{"formula": "Na2HPO4", "sg": "P21/c", "xc": "DFT (r2SCAN)", "average Na vibrational frequency ω_av [cm⁻¹]": 187, "average H vibrational frequency ω_av [cm⁻¹]": 1597, "average P vibrational frequency ω_av [cm⁻¹]": 631, "average O vibrational frequency ω_av [cm⁻¹]": 489}
{"formula": "tetragonal Zn2GeSe4", "sg": "No. 121", "xc": "hybrid DFT (HSE06)", "high-frequency dielectric constant ε_∞": 6.31, "n": 2.51, "birefringence": 0.058, "R (below E_g)": 0.185, "electronic polarizability [Å³ per formula unit]": 26.2}